We ran r2SCAN+rVV10 on vacancy-compensated, anion-doped Pca2₁ ZrO₂ with N on 3.12% of anion sites and 1.56% of O sites empty ((001) film at -2% biaxial strain, Zr32O61N2 cell, lowest unconstrained path found for polarization reversal in 32 formula units) (remark: not checked against measurements) and found that its energy barrier to polarisation reversal, ΔEb is 29.8 meV per formula unit.
We ran transition-state theory on r2SCAN+rVV10 on a single W adatom on Mo(110) with Ir in a quarter of its top layer (remark: not checked against measurements; the added element's arrangement is assumed) and found that its per-path rate constant for hopping in the lowest-barrier direction at 25 °C is 1.1e-11 s⁻¹, its per-path rate constant for hopping in the lowest-barrier direction at 100 °C is 5.4e-07 s⁻¹, its per-path rate constant for hopping in the lowest-barrier direction at 250 °C is 0.12 s⁻¹ and its per-path rate constant for hopping in the lowest-barrier direction at 400 °C is 110 s⁻¹.
We ran DFT-HSE06 on In on Hf's site next to S on O's site in monoclinic HfO2 (P21/c) (charge 0, spin 1/2, on the O site with 3 Hf at a mean 2.08 Å, about C1 symmetry, nucleus: In with 5 O at 2.07 to 2.38 Å and 1 S at 2.36 Å, part of the defect, 2.36 Å from the atom with the most spin) (remark: this charge is never the stable one; the isotropic part lacks core polarization) and found that its ¹¹⁵In hyperfine A-tensor eigenvalue with the smallest absolute value is 39.9 MHz, its A(¹¹⁵In) principal value (second largest in magnitude) is 43.8 MHz and its ¹¹⁵In hyperfine A-tensor eigenvalue with the largest absolute value is 71.2 MHz.
When Al(CH₃)₂Cl* ⟶ Al(CH₃)Cl* + CH₃* on Al/Rh-terminated RhAl(110) with a prior CH₃ areal density of 7.9 per nm² (1.01 nm² cell) is calculated with r2SCAN+rVV10//rev-vdW-DF2 (remark: the same calculation in rev-vdW-DF2 missed its lab check on clean surfaces' barriers; it binds differently on the clean surface), the change in apparent activation energy relative to the clean surface, both measured from the gas phase is 3.22 eV.
We ran r2SCAN on r2SCAN+rVV10 geometries on a free-standing (111) film of 6 cation layers cut from polar orthorhombic (Pca21) HfO2 (polar axis c, with 1 × (OH⁻ added on the positive face and H⁺ added on the negative face), doped with 1 La for Hf and 1 interstitial H per 45 Å² cell, dopants in the outermost cation layer at the polarization's negative face) (remark: the same calculation in r2SCAN+rVV10 missed its lab check) and found that its segregation energy relative to the film center (negative if favorable) is -2.419 eV per La.
When the elementary step SiH₂I₂(ads) → SiHI₂(ads) + H(ads) on CO-precovered (5.7 nm⁻²) δ-Ni₂Si(100) with Ni termination, indexed in the b < a < c setting (1.05 nm² cell) is calculated with rev-vdW-DF2 (remark: this method missed its lab check on clean surfaces' barriers; the layer rearranges into a higher form than its reference, and a lower one may exist; it may split as it lands; no saddle was found on the path), the maximum energy along the proposed reaction path, relative to the adsorbed reactant is 0.00 eV.
We ran r2SCAN ΔSCF on the metal atom (of those within 4 Å) whose 1s level changes most at an O vacancy (charge +2) in amorphous Ga-Zn-O with Ga:Zn = 1:2 (remark: not checked against measurements; a learned potential made the glass; most sites include a lasting rearrangement of the glass) and found that its Zn 2p ΔBE spread (1σ over the 25 selected sites that are Zn) is 0.46 eV.
When the reaction Zr(hfac)3* + F* → Zr vacancy + ZrF(hfac)3(g) at a top Zr atom (originally bonded to 6 F; already out on the surface, 6.4 Å from its lattice site) on fluorinated (1̄11) surface of monoclinic ZrO₂ with 18.0 F atoms per nm² (in a rebuilt form of the surface, 1.33 nm² cell) is calculated with ωB97M-V//r2SCAN+rVV10 (remark: not checked against measurements; crowded by its periodic images; the surface has many rebuilt forms, and lower ones may exist; the surface is metastable, as it has a lower form), the energy required for desorption of the etch product is 3.34 eV.
We ran r2SCAN ΔSCF on r2SCAN+rVV10 geometries on a Cl atom (in Cl2HSi; bonded to Si) of reacted SiHCl3 (split into Cl2HSi (on Al) and Cl (on Al)) on bare Al(111) slab (coverage 0.91 per nm²) (remark: not checked against measurements; other products may be lower) and found that its Cl 2p3/2 binding energy shift relative to Cl bonded to Si in gas-phase SiHCl₃ (work function of the adsorbate-free surface added) is -3.21 eV, its Cl 2p3/2 BE shift, initial-state part (adsorbate-free surface WF added, reference: Cl bonded to Si in gas-phase SiHCl₃) is -0.89 eV and its electronic relaxation part of the work-function-corrected chlorine 2p3/2 XPS shift vs. Cl attached to Si in SiHCl₃ vapour (Φ of the adsorbate-free surface added) is -2.32 eV.
When Mg on Si's site next to P on Si's site in 4H-SiC (P63mc) (4H polytype, charge 0, spin 1/2, on the quasi-cubic site of Si and the quasi-cubic site of Si, about C1 symmetry, nucleus: C with 4 Si at 1.88 to 1.90 Å, 2.87 Å from the atom with the most spin) is calculated with PBEsol on HSE06 geometries, the A_iso(¹³C) is 10.7 MHz, the anisotropic ¹³C HFC A_aniso (A∥ = A_iso + 2A_aniso) is 5.93 MHz and the N↑ − N↓ in the atom's Voronoi cell is 0.055 electrons.
We ran HSE06+D3(BJ)//r2SCAN+rVV10 on a cluster of 4 Nb atoms on pristine, unpassivated wurtzite ZnO(101̄0) (lowest form found, unreacted with the surface) (remark: the same calculation in r2SCAN+rVV10 missed its lab check; rests on an intact structure that is metastable against reacting with the surface; the flat form isn't level) and found that its −E_form per atom of the adsorbed cluster, relative to isolated adatoms (positive = stable) is 1.44 eV, its per-atom atomization energy of the supported cluster, to free atoms and the bare surface is 4.72 eV and its E_frag (2 + 2 atoms, fragments adsorbed) is 1.79 eV.
We ran ωB97M-V/SMD//B3LYP-D4 with no outer waters on the uncharged aqueous species [Ag(C₂H₇NO)(OH)] (linear, singlet, ligand bound by 1 amine N, protonated at alcohol O; ligand, in any protonation state: ethanolamine) and found that its partial charge on Ag from IAO population analysis is 0.63 e, its intrinsic atomic orbital charge on the ethanolamine ligand is 0.18 e, its IAO fragment charge of the hydroxido ligand is -0.80 e and its q_IAO(most positive H) is 0.401 e.
When the gas-phase protolysis AlH(CH3)2 + HBr → AlH(CH3)Br + CH4 is calculated with transition-state theory with Eckart tunneling on PW6B95-D3(BJ)//ωB97X-D3(BJ) (remark: the same calculation in ωB97M-V missed its lab check on rates), the log10 of the high-pressure-limit rate constant (cm³ molecule⁻¹ s⁻¹) at 100 °C is -13.0, the log10 of the high-pressure-limit rate constant (cm³ molecule⁻¹ s⁻¹) at 200 °C is -12.9, the log10 of the high-pressure-limit rate constant (cm³ molecule⁻¹ s⁻¹) at 300 °C is -12.9 and the log10 of the high-pressure-limit rate constant (cm³ molecule⁻¹ s⁻¹) at 400 °C is -12.8.
We ran LC-ωPBE-D3(BJ)/SMD//B3LYP-D4 on the aqueous cleavage of the Si-N bond of Si(SiH3)3-NHSiH3 (a cluster model of silicon-rich nitride) by F⁻ (3 further explicit waters, etchant at 1 mol/L, associative path) (remark: this method missed its lab check) and found that its ΔGRC relative to isolated reactants (T = 25 °C) is 35.7 kJ mol⁻¹, its first transition-state free energy referenced to the reactants at infinite separation (silicon–fluorine bond formation, 25 °C) is 64.0 kJ mol⁻¹, its ΔG for forming the first intermediate, an adduct, from the separate reactants at 25 °C is 53.2 kJ mol⁻¹, its relative Gibbs energy of TS2 (hydrogen transfer, 25 °C, separated reactants as zero) is 75.9 kJ mol⁻¹ and its ΔG(separated reactants → adduct Int2) at 25 °C is 74.2 kJ mol⁻¹.
When an In atom (bonded to 5 O at 2.06 to 2.24 Å) in amorphous In-Zn-O with In:Zn = 1:1 (defect-free, quenched sample 5) is calculated with HSE06 on r2SCAN geometries (remark: such values missed their lab check, which had only other elements; a learned potential made the glass), the QCC C_Q for In-115 is -147 MHz.
We ran r2SCAN + T-matrix and Boltzmann transport on interstitial nickel in zinc-blende AlP (F4̄3m) (neutral, 1e20 defects/cm³) (remark: this method missed its lab check; rough, as an atom is too loosely held to be harmonic) and found that its avg. phonon-defect relaxation rate 1/τ_def (f = 1 THz) is 1.1 ns⁻¹, its avg. phonon-defect relaxation rate 1/τ_def (f = 1.5 THz) is 170 ns⁻¹, its avg. phonon-defect relaxation rate 1/τ_def (f = 2 THz) is 4.8 ns⁻¹, its avg. phonon-defect relaxation rate 1/τ_def (f = 3 THz) is 11 ns⁻¹, its avg. phonon-defect relaxation rate 1/τ_def (f = 4 THz) is 57 ns⁻¹ and its avg. phonon-defect relaxation rate 1/τ_def (f = 6 THz) is 38 ns⁻¹.